At the DFT (PBE) level, the neutral point defect Ge$_{\mathrm{Te}}$ in α-GeTe (32-atom simulation cell, Ge-rich chemical potentials) shows a defect formation enthalpy ΔH$_{f}$ of 1.38 eV.

According to SevenNet-0 (machine-learned potential), the point defect Se$_{\mathrm{F}}$ in tetragonal BaCaF$_{2}$Cl$_{2}$ (space group P4mm) (site fraction 1/8) (remark: doubtful) has a substitutional energy of 5.06 eV.